Calculated properties

the ruthenium-containing Σ = 7 (321)[1̄11] symmetrical tilt boundary in face-centred cubic Cu (Cu-site substitution, solute areal density 1.05 nm⁻²) was studied in LDA + Landauer transport (remark: the same calculation in r2SCAN missed its lab check on pure metals' clean boundaries; what a magnetic solute adds depends strongly on the functional; the functionals differ on the solute's moment; may not be converged; its magnetic state is unsure), where its spin-up channel area-specific resistance equals 0.648 fΩ m² and its RA_↓ equals 0.648 fΩ m².